Crystal; Symmetry; Case; Functional; Remark; Result
neutral Tc atom interacting with a neutral Hg atom in vacuum; -; lowest electronic state found, classical scattering by the repulsive part of the potential, by centre-of-mass energy; scalar-relativistic r2SCAN; not checked against measurements; "momentum-transfer cross section (at 100 eV) 5.47 Å²; momentum-transfer cross section (at 300 eV) 3.52 Å²; momentum-transfer cross section (at 1000 eV) 2.06 Å²; momentum-transfer cross section (at 3000 eV) 1.16 Å²"
h-ZrRuP; P-62m; r2SCAN structure; r2SCAN; -; mean Fermi velocity 2.74 ×10⁵ m/s
O3 on the clean Ti-terminated TiN(111) surface; -; coverage 1.08 per nm², reacted: split into 3 × O (on Ti), 2 O-O bonds opened; vdW-DF2; -; shortest bond from adsorbate O to surface Ti 1.96 Å
a free-standing (-111) film of 6 cation layers cut from monoclinic (P21/c) Hf0.5Zr0.5O2; -; Hf and Zr in alternate planes, bare, doped with 2 La for Hf and 1 O vacancy per 44 Å² cell, dopants in the outermost cation layer; r2SCAN+rVV10; not checked against measurements; "mean effective coordination number of La 5.45; mean bond length of La 2.359 Å; mean Bader charge of La 2.12 e; shortest distance from La to La 3.63 Å; shortest distance from La to O vacancy 1.97 Å; mean change in the bond vectors far from the dopants 0.00 Å"